First-principles data

| crystal | space group | method | reflectance at a wavelength of 450 nm [%] | reflectance at a wavelength of 550 nm [%] | reflectance at a wavelength of 633 nm [%] | reflectance at a wavelength of 650 nm [%] |
|---|---|---|---|---|---|---|
| L21 Cu2MnSn | - | r²SCAN | 55 | 56 | 59 | 58 |
| Y3Mg2RuIr2Zn | Amm2 | r²SCAN | 58 | 59 | 58 | 58 |
| CoGe2 | Fm-3m, No. 225 | r²SCAN | 48 | 49 | 45 | 46 |
| Mg3InGa | P21/m, No. 11 | r²SCAN | 86 | 85 | 83 | 84 |
| Sc4Pd2ZnGa | R-3m, No. 166 | r²SCAN | 35 | 34 | 38 | 38 |
| Y3Pt8Au | R3m, No. 160 | r²SCAN | 58 | 58 | 53 | 52 |
| CrIr3 | Pm-3m, No. 221 | r²SCAN | 68 | 67 | 59 | 58 |
| Y2Pt4In3Si | P-4m2, No. 115 | r²SCAN | 45 | 49 | 58 | 58 |
| AgGa7Al3 | P3m1, No. 156 | r²SCAN | 84 | 83 | 83 | 83 |
| La4CuIn12 | Im-3m, No. 229 | r²SCAN | 64 | 71 | 74 | 73 |
| Ag2ZnGa | Imm2 | r²SCAN | 74 | 76 | 72 | 72 |
| Ca3HfPt4 | P4/mmm | r²SCAN | 49 | 66 | 71 | 71 |
| Cu2Au7 | P-62m, No. 189 | r²SCAN | 53 | 61 | 69 | 72 |
| Rh8SnGe2 | Immm, No. 71 | r²SCAN | 64 | 65 | 67 | 67 |
| Ba2BiSb | Amm2 | r²SCAN+rVV10 | 43 | 40 | 39 | 38 |
| TaW | Cmmm, No. 65 | r²SCAN | 52 | 55 | 57 | 57 |